{"compound": "Al4Ga2ZnY", "space_group": "P4/mmm", "method": "MACE-MPA-0 (machine-learned potential)", "shear modulus (Hill average) [GPa]": 28.27, "Young's modulus (Hill average) [GPa]": 74.94, "elastic constant C11 [GPa]": 113.3, "elastic constant C12 [GPa]": 48.31, "elastic constant C13 [GPa]": 59.91, "elastic constant C33 [GPa]": 84.70}
{"compound": "strontium aluminum tantalate (Sr2AlTaO6)", "space_group": "C2/m", "method": "MACE-MPA-0 (machine-learned potential)", "shear modulus (Hill average) [GPa]": 96.79, "Young's modulus (Hill average) [GPa]": 241.8, "Poisson's ratio (Hill average)": 0.249, "longitudinal speed of sound in a polycrystal [km/s]": 6.651, "transverse speed of sound in a polycrystal [km/s]": 3.844, "elastic Debye temperature [K]": 552.6}
{"compound": "Sn2Al2Se3S", "space_group": "Fmm2", "method": "MACE-MPA-0 (machine-learned potential)", "shear modulus (Hill average) [GPa]": 20.81, "Young's modulus (Hill average) [GPa]": 51.84, "highest zone-centre vibration of the computed cell [cm⁻¹]": 419.6, "energy of mixing from AlSnS2 and AlSnSe2 in the I4/mcm structure [meV/atom]": 1.245, "Poisson's ratio (Hill average)": 0.245, "longitudinal speed of sound in a polycrystal [km/s]": 3.705}
{"compound": "PbHf4GeAs6", "space_group": "I-42m", "method": "MACE-MPA-0 (machine-learned potential)", "shear modulus (Hill average) [GPa]": 54.64, "Young's modulus (Hill average) [GPa]": 141.2, "highest zone-centre vibration of the computed cell [cm⁻¹]": 245.3, "energy of mixing from Hf2GeAs3 and Hf2PbAs3 in the P-4m2 structure [meV/atom]": 9.284, "Poisson's ratio (Hill average)": 0.292, "longitudinal speed of sound in a polycrystal [km/s]": 4.272}
{"compound": "ordered Sr2Sb0.5As0.5", "space_group": "Cmcm", "method": "MACE-MPA-0 (machine-learned potential)", "shear modulus (Hill average) [GPa]": 17.85, "Young's modulus (Hill average) [GPa]": 44.00, "highest zone-centre vibration of the computed cell [cm⁻¹]": 133.7, "energy of mixing from Sr2Sb and Sr2As in the I4/mmm structure [meV/atom]": 12.09, "Poisson's ratio (Hill average)": 0.232, "longitudinal speed of sound in a polycrystal [km/s]": 3.473}
{"compound": "SrGdAu2Ga2", "space_group": "P-3m1", "method": "MACE-MPA-0 (machine-learned potential)", "shear modulus (Hill average) [GPa]": 28.29, "Young's modulus (Hill average) [GPa]": 72.10, "elastic constant C11 [GPa]": 115.0, "elastic constant C12 [GPa]": 46.76, "elastic constant C13 [GPa]": 30.52, "elastic constant C33 [GPa]": 62.35}
{"compound": "AlB4N5", "space_group": "Imm2", "method": "PET-OMat-S (machine-learned potential)", "shear modulus (Hill average) [GPa]": 255.0, "Young's modulus (Hill average) [GPa]": 600.1, "Poisson's ratio (Hill average)": 0.176, "Vickers hardness (empirical estimate) [GPa]": 38.51, "longitudinal speed of sound in a polycrystal [km/s]": 13.76, "transverse speed of sound in a polycrystal [km/s]": 8.623}
{"compound": "ordered In0.75Al0.25As", "space_group": "I-42m", "method": "DFT-PBEsol", "shear modulus (Hill average) [GPa]": 29.50, "Young's modulus (Hill average) [GPa]": 75.98, "elastic constant C11 [GPa]": 85.79, "elastic constant C12 [GPa]": 46.70, "elastic constant C13 [GPa]": 46.79}
{"compound": "KNaS", "space_group": "F-43m", "method": "DFT-PBEsol", "shear modulus (Hill average) [GPa]": 8.47, "Young's modulus (Hill average) [GPa]": 22.70, "elastic constant C11 [GPa]": 43.29, "elastic constant C12 [GPa]": 13.68, "elastic constant C44 [GPa]": 5.73}
{"compound": "InAgTeSe", "space_group": "P1", "method": "PET-OMAD-S (machine-learned potential)", "shear modulus (Hill average) [GPa]": 23.94, "Young's modulus (Hill average) [GPa]": 63.44, "highest zone-centre vibration of the computed cell [cm⁻¹]": 148.9, "energy of mixing from AgInSe2 and AgInTe2 in the R-3m structure [meV/atom]": 11.49, "Poisson's ratio (Hill average)": 0.325, "longitudinal speed of sound in a polycrystal [km/s]": 3.521}
{"compound": "AuAg2Pd6Mg3", "space_group": "C2/m", "method": "PET-OMAD-S (machine-learned potential)", "shear modulus (Hill average) [GPa]": 49.72, "Young's modulus (Hill average) [GPa]": 132.4, "highest zone-centre vibration of the computed cell [cm⁻¹]": 257.8, "energy of mixing from MgPd2Ag and MgPd2Au in the P4/mmm structure [meV/atom]": -0.770, "Poisson's ratio (Hill average)": 0.331, "longitudinal speed of sound in a polycrystal [km/s]": 4.422}
{"compound": "Bi4Ir4SeS3", "space_group": "R3", "method": "PET-MAD-S 1.6 (machine-learned potential)", "shear modulus (Hill average) [GPa]": 80.13, "Young's modulus (Hill average) [GPa]": 199.8, "highest zone-centre vibration of the computed cell [cm⁻¹]": 312.8, "energy of mixing from IrBiSe and IrBiS in the P213 structure [meV/atom]": 8.087, "Poisson's ratio (Hill average)": 0.246, "longitudinal speed of sound in a polycrystal [km/s]": 4.417}
{"compound": "InGaSSe2", "space_group": "Cc", "method": "SevenNet-l3i5 (machine-learned potential)", "shear modulus (Hill average) [GPa]": 7.06, "Young's modulus (Hill average) [GPa]": 18.59, "highest zone-centre vibration of the computed cell [cm⁻¹]": 354.5, "energy of mixing from In2SSe2 and Ga2SSe2 in the I41md structure [meV/atom]": -5.329, "Poisson's ratio (Hill average)": 0.317, "longitudinal speed of sound in a polycrystal [km/s]": 2.600}
{"compound": "Rb2Ba2BiSb", "space_group": "P-4m2", "method": "DFT-PBEsol", "shear modulus (Hill average) [GPa]": 7.92, "Young's modulus (Hill average) [GPa]": 20.82, "elastic constant C11 [GPa]": 28.71, "elastic constant C12 [GPa]": 15.59, "elastic constant C13 [GPa]": 11.66}
{"compound": "TaNbSb2O10", "space_group": "Amm2", "method": "SevenNet-0 (machine-learned potential)", "shear modulus (Hill average) [GPa]": 27.93, "Young's modulus (Hill average) [GPa]": 73.68, "Poisson's ratio (Hill average)": 0.319, "longitudinal speed of sound in a polycrystal [km/s]": 4.793, "transverse speed of sound in a polycrystal [km/s]": 2.470, "elastic Debye temperature [K]": 316.8}
{"compound": "Sn2Li2KCsS4", "space_group": "Cm", "method": "PET-OMAD-S (machine-learned potential)", "shear modulus (Hill average) [GPa]": 9.38, "Young's modulus (Hill average) [GPa]": 23.89, "highest zone-centre vibration of the computed cell [cm⁻¹]": 454.1, "Poisson's ratio (Hill average)": 0.274, "longitudinal speed of sound in a polycrystal [km/s]": 2.974, "transverse speed of sound in a polycrystal [km/s]": 1.659}
{"compound": "IrPbKH6", "space_group": "P3m1", "method": "DFT-PBEsol", "shear modulus (Hill average) [GPa]": 9.32, "Young's modulus (Hill average) [GPa]": 23.97, "elastic constant C11 [GPa]": 56.40, "elastic constant C12 [GPa]": 20.49, "elastic constant C13 [GPa]": 6.49}
{"compound": "InAl5P6", "space_group": "C222", "method": "PET-OMAD-S (machine-learned potential)", "shear modulus (Hill average) [GPa]": 39.64, "Young's modulus (Hill average) [GPa]": 102.0, "Poisson's ratio (Hill average)": 0.287, "Vickers hardness (empirical estimate) [GPa]": 5.985, "longitudinal speed of sound in a polycrystal [km/s]": 6.827, "transverse speed of sound in a polycrystal [km/s]": 3.733}
{"compound": "CsGaBr3", "space_group": "C2/m", "method": "PET-OMat-S (machine-learned potential)", "shear modulus (Hill average) [GPa]": 2.30, "Young's modulus (Hill average) [GPa]": 6.04, "Poisson's ratio (Hill average)": 0.312, "longitudinal speed of sound in a polycrystal [km/s]": 1.577, "transverse speed of sound in a polycrystal [km/s]": 0.824, "elastic Debye temperature [K]": 78.12}
{"compound": "PtMo2Ta", "space_group": "Ama2", "method": "EAM (force field)", "shear modulus (Hill average) [GPa]": 91.24, "Young's modulus (Hill average) [GPa]": 243.4, "highest zone-centre vibration of the computed cell [cm⁻¹]": 317.2, "energy of mixing from Mo3Pt and Ta3Pt in the Pm-3n structure [meV/atom]": -54.40, "Poisson's ratio (Hill average)": 0.334, "longitudinal speed of sound in a polycrystal [km/s]": 5.077}
{"compound": "TiCdCu2S4", "space_group": "I-42m", "method": "PET-MAD-S 1.6 (machine-learned potential)", "shear modulus (Hill average) [GPa]": 18.46, "Young's modulus (Hill average) [GPa]": 51.37, "elastic constant C11 [GPa]": 93.84, "elastic constant C12 [GPa]": 74.13, "elastic constant C13 [GPa]": 69.90, "elastic constant C33 [GPa]": 93.03}
{"compound": "Al3As2Sb", "space_group": "P3m1", "method": "PET-OMAD-S (machine-learned potential)", "shear modulus (Hill average) [GPa]": 32.67, "Young's modulus (Hill average) [GPa]": 83.07, "elastic constant C11 [GPa]": 107.9, "elastic constant C12 [GPa]": 38.08, "elastic constant C13 [GPa]": 32.98, "elastic constant C33 [GPa]": 121.5}
{"compound": "SnNi2Sc2", "space_group": "Immm", "method": "PET-OMat-S (machine-learned potential)", "shear modulus (Hill average) [GPa]": 33.10, "Young's modulus (Hill average) [GPa]": 89.88, "Poisson's ratio (Hill average)": 0.358, "longitudinal speed of sound in a polycrystal [km/s]": 4.897, "transverse speed of sound in a polycrystal [km/s]": 2.306, "elastic Debye temperature [K]": 298.2}
{"compound": "Bf-titanium monoboride", "experiment": "TiB (Pnma): Young's modulus 467 GPa (whisker), Debye temperature 662 K (calorimetric, traces of TiB2, low-temperature specific heat)", "method": "PET-OMAD-S (machine-learned potential)", "shear modulus (Hill average) [GPa]": 159.7, "Young's modulus (Hill average) [GPa]": 372.5, "Poisson's ratio (Hill average)": 0.166, "longitudinal speed of sound in a polycrystal [km/s]": 9.227, "transverse speed of sound in a polycrystal [km/s]": 5.838, "elastic Debye temperature [K]": 876.1}
{"compound": "MgHg3S3Te", "space_group": "Pmn21", "method": "PET-OMat-S+D3(BJ) (machine-learned potential)", "shear modulus (Hill average) [GPa]": 12.50, "Young's modulus (Hill average) [GPa]": 34.66, "Poisson's ratio (Hill average)": 0.386, "longitudinal speed of sound in a polycrystal [km/s]": 3.217, "transverse speed of sound in a polycrystal [km/s]": 1.386, "elastic Debye temperature [K]": 155.2}
{"compound": "MgHg2Zn2Te5", "space_group": "R3m", "method": "PET-OMat-S (machine-learned potential)", "shear modulus (Hill average) [GPa]": 15.09, "Young's modulus (Hill average) [GPa]": 39.76, "elastic constant C11 [GPa]": 59.44, "elastic constant C12 [GPa]": 25.60, "elastic constant C13 [GPa]": 22.35, "elastic constant C33 [GPa]": 67.46}
{"compound": "Cr2Ti3Si2C7", "space_group": "R3m", "method": "SevenNet-l3i5 (machine-learned potential)", "shear modulus (Hill average) [GPa]": 38.41, "Young's modulus (Hill average) [GPa]": 107.5, "elastic constant C11 [GPa]": 256.3, "elastic constant C12 [GPa]": 133.8, "elastic constant C13 [GPa]": 131.0, "elastic constant C33 [GPa]": 312.8}
{"compound": "CoAuIn", "space_group": "Imma", "method": "PET-OMat-S (machine-learned potential)", "shear modulus (Hill average) [GPa]": 43.03, "Young's modulus (Hill average) [GPa]": 112.1, "Poisson's ratio (Hill average)": 0.302, "longitudinal speed of sound in a polycrystal [km/s]": 3.732, "transverse speed of sound in a polycrystal [km/s]": 1.987, "elastic Debye temperature [K]": 248.5}
{"compound": "Mg3S2Se", "space_group": "Immm", "method": "DFT-PBEsol", "shear modulus (Hill average) [GPa]": 50.93, "Young's modulus (Hill average) [GPa]": 124.2, "Poisson's ratio (Hill average)": 0.220, "longitudinal speed of sound in a polycrystal [km/s]": 6.586, "transverse speed of sound in a polycrystal [km/s]": 3.948}
{"compound": "Hg3S2Se", "space_group": "C2/c", "method": "PET-OMat-S (machine-learned potential)", "shear modulus (Hill average) [GPa]": 4.42, "Young's modulus (Hill average) [GPa]": 11.31, "Poisson's ratio (Hill average)": 0.279, "longitudinal speed of sound in a polycrystal [km/s]": 1.455, "transverse speed of sound in a polycrystal [km/s]": 0.806, "elastic Debye temperature [K]": 85.77}
{"compound": "NbMo5PtIr", "space_group": "Pmm2", "method": "PET-MAD-S 1.6 (machine-learned potential)", "shear modulus (Hill average) [GPa]": 73.04, "Young's modulus (Hill average) [GPa]": 195.2, "Poisson's ratio (Hill average)": 0.336, "longitudinal speed of sound in a polycrystal [km/s]": 4.830, "transverse speed of sound in a polycrystal [km/s]": 2.400, "elastic Debye temperature [K]": 320.1}
{"compound": "TiHf2SiC4", "space_group": "P3m1", "method": "PET-MAD-S 1.6 (machine-learned potential)", "shear modulus (Hill average) [GPa]": 65.50, "Young's modulus (Hill average) [GPa]": 172.8, "elastic constant C11 [GPa]": 249.9, "elastic constant C12 [GPa]": 108.3, "elastic constant C13 [GPa]": 110.3, "elastic constant C33 [GPa]": 278.3}